First-principles data

Crystal; Symmetry; Functional; Result
LaCuZr2N4; Cmcm; r2SCAN; "elastic stiffness C11 416 GPa; elastic stiffness C12 104 GPa; elastic stiffness C13 92.2 GPa; elastic stiffness C22 396 GPa; elastic stiffness C23 116 GPa; elastic stiffness C33 348 GPa"
Fe2NaO12P3Zn; No. 19; r²SCAN+U; electron mass parallel to the a-axis 25 mₑ